Computed values

According to GGA-PBEsol, Pb2HfTiO6 (Pmm2) (-1% biaxial strain in the (001) plane) has a longest O–X distance (X = first-shell neighbor) of 2.316 angstrom and a strain perpendicular to the (001) plane of 1.645 %.

At the LDA level, Ge4N4OS (Cm) (+1% uniaxial strain along [010]) shows a longest O–X distance (X = first-shell neighbor) of 1.761 angstrom and a mean transverse strain ε_trans of -0.196 %.